Compound; Case; Theory; Remark; Surface-normal component of the infrared intensity per cell [km/mol]
Ir(111) (clean); band of the O-H stretch of OH bonded to two Ir (one mode per cell) at the reacting site before the step OH* → O* + H* (earlier: OH is adsorbed alone), simulation cell of 1.0 nm²; r²SCAN+rVV10; not checked against measurements; 7.5
hydroxylated α-cristobalite SiO2(101) (single silanols, 4.9 OH/nm²); band of the Si-O stretch of O bonded to Hf and Si (one mode per cell) at the reacting site after the step Hf-O-H* + InMe3 → Hf-O-InMe2* + CH4 (earlier: HfCl4 binds at O-H and loses Cl as HCl, then H2O replaces the grafted group's Cl with OH, releasing HCl (three times)), simulation cell of 1.6 nm²; r²SCAN+rVV10; "not checked against measurements; the product may have lower forms"; 260
amorphous HfO2 slab bearing 6.7 OH per square nanometer of surface; band of the Hf-O stretch of OH bonded to two Hf (one mode per cell) at the reacting site before the step O-H* + O-HfCl3* → (O)2HfCl2* + HCl (earlier: HfCl4 binds at O-H and loses Cl as HCl), simulation cell of 1.2 nm²; r²SCAN+rVV10; "not checked against measurements; one small patch, and a learned potential made the glass; less sure, as it couples to atoms that were held"; 2.8
amorphous InGaZnO4 slab bearing 6.9 OH per square nanometer of surface; "band of the twist of CH2 bonded to C and N (mixed with the rock of CH3 bonded to C; the lower in wavenumber of 2 such; one mode per cell) at the reacting site before the step O-SiH2(NEt2)* + H2O → O-SiH2(OH)* + HNEt2 (earlier: SiH2(NEt2)2 binds at O-H and loses NEt2 as HNEt2), simulation cell of 1.2 nm²"; r²SCAN+rVV10; "not checked against measurements; one small patch, and a learned potential made the glass"; 2.9